When the (231) surface of FePd4 (I4/m) is calculated with r2SCAN meta-GGA, the surface energy γ is 1.7 J/m^2. We ran r2SCAN+rVV10 on Ag3LiO6Si2 (Pca21, orthorhombic) (temperature: 150) and found that its κ_L along the highest-κ direction at 150 K (r2SCAN, BTE) is 1.75 W/m-K, its average LTC at 150 K excluding isotope scattering, from r2SCAN Boltzmann transport calculations is 1.58 W/m-K, its 4ph scattering rate Γ_4ph normalised by the total rate for heat-carrying modes at 150 K (BTE with r2SCAN force constants) is 8.8 %, its κ-weighted median phonon MFP (r2SCAN, BTE, 150 K) is 23.5 nm, its lattice contribution to the thermal conductivity along a at 150 K (Boltzmann transport, r2SCAN functional) is 1.55 W/m-K and its b-axis κ_l at T = 150 K obtained by solving the BTE with the r²SCAN functional is 1.75 W/m-K.